Simulation summary

We ran GGA-PBEsol on MgSe2TeZn2 in No. 156 and found that its harmonic average of the effective mass of holes over crystal directions is 0.307 m_e. When YBiCu2Te4 in P2/m is calculated with AM05 (remark: doubtful), the harmonic average of the effective mass of holes over crystal directions is 0.499 m_e.